DFT results

Q: What does GGA-PBEsol give for La6AsP3Se2 (C2)?
A: The density of states within about 0.4 eV of the Fermi level is 0.339 states/eV per atom, the highest zone-centre vibration of the computed cell is 255.0 cm⁻¹ and the energy of mixing from La3As2Se and La3P2Se in the Immm structure is 0.922 meV/atom.

Task: estimate the r2SCAN+D3(BJ) result for triclinic Ba₅Ca₃Cd₂ (P1, No. 1).
Answer: density of states within about 0.4 eV of the Fermi level 1.127 states/eV per atom and energy of mixing from Ca4Cd and Ba4Cd in the I4/m structure 29.57 meV/atom

Q: What does r2SCAN+D3(BJ)-ATM give for rhombohedral Al₇As₄GaN₄ (R3m, No. 160)?
A: The density of states within about 0.4 eV of the Fermi level is 0.075 states/eV per atom.

Task: estimate the r2SCAN-L result for orthorhombic CuRhScSi₂ (F222, No. 22).
Answer: density of states within about 0.4 eV of the Fermi level 0.566 states/eV per atom